Calculated properties

- NH<sub>4</sub>⁺-assisted Si–Ge cleavage by aqueous HF<sub>2</sub>⁻ in the SiH<sub>3</sub>-GeH<sub>3</sub> model of SiGe, 3 further explicit waters, etchant at 1 mol/L, its parts already together, associative path: r2SCAN-D4/SMD//B3LYP-D4 (remark: this method missed its lab check; rough, as its top isn't a saddle; ωB97M-V's barriers for Ge and SiGe are far above those from measured etch rates) activation free energy at 25 °C (largest rise from the reactants or any earlier minimum) 83.3 kJ/mol, log10 k (Eyring, per bond, k in s⁻¹, 25 °C, 1 M preassociated etchant) -1.8
- Ge cluster model GeH(GeH<sub>3</sub>)<sub>2</sub>-GeH<sub>3</sub> undergoing Ge-Ge oxidation by ClO⁻ in water, 3 further explicit waters, etchant at 1 mol/L, one-step oxidation: r2SCAN-D4/SMD//B3LYP-D4 (remark: this method missed its lab check; only the oxidant's O transfer was searched, and its Cl transfer may be much faster; ωB97M-V's barriers for Ge and SiGe are far above those from measured etch rates) activation free energy at 25 °C (largest rise from the reactants or any earlier minimum) 86.9 kJ/mol, lg(k/s⁻¹) per bond from Eyring theory at 25 °C and c(etchant) = 1 mol/L -2.4